Formula, Space group, Case, Theory, Result
Mg2Ti3Ga2C2, No. 164, -, r²SCAN, density 4.42 g/cm³; energy above competing phases 47 meV/atom; cohesive energy 4.88 eV/atom; states at Fermi level 0.41 per eV per atom
BaZr2RuGe, No. 129, -, PBEsol, formation energy -0.51 eV per atom
BaScN3 (001) surface, No. 67, -, r2SCAN+rVV10, ionization potential 2.09 eV
CsLiMg2Te3, P2221, Sb on Te's site, the study of a defect in HSE06 (with r2SCAN+rVV10's lattice and size correction), "defect's donor level by HSE06, below the conduction-band bottom 2.21 eV; defect's acceptor level by HSE06, above the valence-band top 0.75 eV; defect's deepest level by HSE06, from the nearer band edge 0.75 eV"
Cu4URuV6O24, No. 14, -, r2SCAN+U+rVV10, density 5.46 g/cm³
Mg4NiO5, No. 43, -, r2SCAN+U, volume 9.5 Å³ per atom
LiAgAl2TiSi3O12, No. 4, -, r²SCAN, bulk modulus 82 GPa
ScGe4Te2 (0001) surface, No. 166, -, r²SCAN, surface energy 0.37 J/m²